Calculated properties

We ran DFT (r2SCAN) on B2 Ti1 V1 in Amm2, no. 38 and found that its cell volume per atom is 9.7 Å³ per atom.